First-principles data

| compound | case | method | remark | shortest N-Si bond distance [Å] | maximum bond distance r_max(N–Si) [Å] | N–Si bond length to the adsorbate [Å] |
|---|---|---|---|---|---|---|
| bare (0001)-oriented β-Si₃N₄ surface | surface N atom (bonded to 2 Si, and to Si of the adsorbate; 0.1 Å below the adsorbate-free surface's top heavy atom) beside reacted SiH(NMe2)3 (split into C6H18N3Si (on N and Si) and H (on N)), surface coverage 0.67 nm⁻² | r2SCAN+rVV10 | the surface is metastable, as it has a lower form; other products may be lower | 1.73 | 1.80 | 1.82 |